Task: estimate the HSE03 result for the (100) surface of Ni2Si (P4/nmm) (15.3 Å film) (remark: doubtful: it includes the strain energy of another functional's geometry).
Answer: γ_surf 1.94 J/m^2

Task: estimate the r2SCAN result for a neutral Nb interstitial in Y2Nb2C3 (P-1) (35-atom cell).
Answer: maximum host-atom displacement 1.815 angstrom

Q: What does SevenNet-0 (machine-learned potential) give for Co₃Cu (Pmmn)?
A: The formation energy per atom is 0.09 eV atom⁻¹.

Q: What does r2SCAN give for a (110) slab of BaY₂Ag₃ (P4/mmm) (10.5 Å film)?
A: The avg. NN distance r_NN is 3.053 angstrom, the distance between the top and bottom atomic planes of the slab is 8.967 angstrom and the shortest nearest-neighbor distance is 2.927 angstrom.

Q: What does MS2 give for Cd₂HgSSeTe (C2) (remark: doubtful: it includes the strain energy of another functional's geometry)?
A: The formation energy per atom is -0.39 eV atom⁻¹.

Task: estimate the HSE06+D3(BJ) result for a neutral In-on-Ga antisite (next to 1 In and 3 S) in In3GaSe2S2 (Pm) (32-atom cell, from the pure elements) (remark: doubtful: it includes the strain energy of another functional's geometry).
Answer: defect formation enthalpy ΔH_f -0.03 eV

Q: What does r2SCAN give for boron-site fluorine (F_{B}) (9-fold site) in Nb₃B₄ (C2/m) (1 in 20)?
A: The density of states N(E) averaged over approximately E_F ± 0.4 eV is 0.284 states/eV per atom.

Q: What does PBEsol give for a (001) slab of Gd₂SCl₄ (C2/c) (3.4 Å film)?
A: The γ_surf is 0.43 J/m^2.